formula	symmetry	case	method	remark	result
sinoite (Si2N2O)	-	(010)-oriented surface, 8.3 Å film	PBE0@PBE	-	computed electronic band gap 5.2 eV
GaAl5N6	Cm	-	DFT-PBE	-	a-axis length 11.49 Å; unit cell dimension b 3.143 Å; c 7.431 Å; conventional unit-cell parameter β 104.7 deg
ordered MoSeS0.5Te0.5	-	ultrathin sheet	hybrid DFT (HSE06)	-	EA 3.8 eV
tetragonal ordered Zn0.5Cd0.5S	P-4m2	-	PET-OMat-S+D3(BJ) (machine-learned potential)	-	cell volume per atom 22 Å³ per atom
trigonal Ta2NbC3(10-10) surface	P-3m1	5.5 Å film	DFT-PBE	-	γ_surf 3.2 J/m^2
orthorhombic AgMg2GaS4	Pmn21	-	PET-MAD-S 1.6 (machine-learned potential)	-	E_form -1.2 eV/atom
monoclinic HgP4	P21/c	V(Hg)[0] center, 40-atom cell	DFT (r2SCAN)	-	average outward displacement of the defect's nearest neighbors -0.220 Å; largest atomic shift in the host crystal 0.566 Å
rhombohedral LiMgH3	R3c	Mg(Li)[0] center, 70-atom cell, from the pure elements	PET-OMat-S (machine-learned potential)	-	defect formation energy 0.8 eV
cubic LuReNiAl(110) surface	F-43m	6.7 Å film	DFT-PBE	-	γ_surf 1.5 J/m^2
tetragonal LiBeAs(100) surface	P4/nmm	7.5 Å film	DFT-PBE	-	E_vac − E_VBM 4.1 eV
rhombohedral GaAlO3	R3c	Hg(Ga) center, 1 in 8	PBE+D3	doubtful: it includes the strain energy of another functional's geometry	energy of substitution 5.5 eV
orthorhombic AlSb	Cmc21	Pb(Al) center, under +1.2% of biaxial strain in the (11-20) plane, 1 in 16	DFT-PBE	doubtful	net spin magnetization integrated over the cell 0.176 μB; largest atomic spin magnetic moment 0.013 μB
orthorhombic TiNbO4(100) surface	Cmmm	13.2 Å film	SevenNet-l3i5 (machine-learned potential)	-	γ_surf 0.6 J/m^2
tetragonal LiBGeO4(100) surface	I-4	11.4 Å film	DFT (r2SCAN)	-	E_vac − E_VBM 7.6 eV
orthorhombic PdNiSi2(100) surface	Pmn21	10.2 Å film	PBE+rVV10L	-	work function φ 4.8 eV
TaV	P21/m	(100) surface, 11.0 Å film	RPBE	doubtful: it includes the strain energy of another functional's geometry	γ_surf 2.7 J/m^2